DFT results

According to MACE-MPA-0 (machine-learned potential), Zn3Ni2Ta2 (C2/m, #12) has a lowest zone-center optical phonon frequency (negative if imaginary) of 81.46 1/cm.
According to GGA-PBEsol, CoAlWTi3 (Amm2, #38) has a magnetic moment per atom of 0.03 Bohr magnetons per atom.
At the DFT-LDA level, MnAl (P4/mmm) (spins up-up-down) shows a magnetic moment per atom of 0.28 Bohr magnetons per atom.
According to r2SCAN+D3(BJ), Xe (Fm-3m, #225) has a Voigt–Reuss–Hill shear modulus of 1.85 GPa, a polycrystalline Young's modulus (Hill) of 4.60 GPa, a single-crystal elastic constant C11 of 4.43 GPa, a single-crystal elastic constant C12 of 2.23 GPa and a single-crystal elastic constant C44 of 2.63 GPa.
According to r²SCAN, RhFeTi4 (P4/mmm, #123) has a formation energy from the elements of -0.38 eV/atom.
At the r²SCAN level, CdZnFr2As2 (P-6m2, #187) (biaxial ε_∥ = +1%, (0001) plane) shows a strain energy per atom of 2.014 meV/atom and a mean in-plane stress σ_∥ (positive = tensile) of 0.920 GPa.
At the r²SCAN level, AgPt8 (I4/mmm, #139) shows a cell volume per atom of 15.6 Å³/atom.
At the HSE level, PbMgS2 (Pmc2_1, #26) shows a formation energy from the elements of -0.97 eV/atom.
According to r²SCAN, Ge6SSe4Te (Cm, #8) (P = 3 GPa) has a cell volume per atom of 22.2 Å³/atom.
According to vdW-DF3-opt1, ZnCuPdSr (R3m, #160) has a density of states within about 0.2 eV of the Fermi energy of 0.409 states/eV per atom and a ⟨v_F⟩ of 6.584 10⁵ m/s.
According to GGA-PBEsol, Ga2CuRh2MnTi2 (P-4m2, #115) has a formation energy from the elements of -0.61 eV/atom.
At the rSCAN level, RbB3S5 (P1, #1) (remark: doubtful: it includes the strain energy of another functional's geometry) shows a formation energy from the elements of -0.76 eV/atom.
At the TM level, Pt2NiCo (P-6m2, #187) shows a density of states within about 0.2 eV of the Fermi energy of 1.157 states/eV per atom, a spin polarisation of the electronic states near the Fermi level of -67.92 % and a maximum local spin moment of 2.005 μ_B.
According to r2SCAN+SOC, hexagonal Pd2Si ((11-20)-plane biaxial strain: -3%, cell clamped out of plane) has a density of states within about 0.2 eV of the Fermi energy of 0.185 states/eV per atom.
At the MS-B86bl level, BaZnCd6 (P4/mmm) (+2% biaxial strain in the (110) plane, other dimensions held) shows a density of states within about 0.2 eV of the Fermi energy of 0.476 states/eV per atom.
At the GGA-PBEsol level, CuYTe2 (C2/m, #12) shows a lowest zone-center optical phonon frequency (negative if imaginary) of 53.78 1/cm.
According to GGA-PBEsol, Na3BrI2 (Imm2) has a K_0 of 12 GPa.
At the r²SCAN level, MnRb2Cl6 (Fm-3m, #225) (up-up-down-down antiferromagnetic order) shows a maximum local spin moment of 3.072 μ_B and an energy relative to the solution from a ferromagnetic initial guess of -2.903 meV per Mn atom.
According to DFT-LDA, Al3Co2Fe (I4/mmm, #139) (67% unlike-species pairs, I4/mmm ordering) has a formation energy from the elements of -0.61 eV/atom.
According to r2SCAN+rVV10, SnGeSe3 (P-31m) has an a-axis lattice constant of 6.679 Å, a c-axis lattice parameter of 6.710 Å, a calculated density of 5.487 g/cm^3 and an average nearest-neighbour interatomic distance of 2.469 Å.
According to HSE, InMn2CuTe4 (I-42m, #121) has a calculated density of 5.267 g/cm^3, an average nearest-neighbour interatomic distance of 2.680 Å, an a-axis lattice constant of 6.303 Å, a c-axis lattice parameter of 12.68 Å and an average distance from the Te site to its 4 nearest neighbors of 2.736 Å.
At the HSE level, AgCa2LiCl6 (R3, #146) (biaxial ε_∥ = +2%, (0001) plane) shows a cell volume per atom of 25.5 Å³/atom.
According to DFT-LDA, BiLa (Fm-3m, #225) has a formation energy from the elements of -1.07 eV/atom. As measured, it has a formation enthalpy of -53 kcal/mol (NaCl type).
According to MACE-MPA-0 (machine-learned potential), ordered Sn0.2Ge0.2Si0.6 (C2/m, #12) has a formation energy from the elements of 0.07 eV/atom.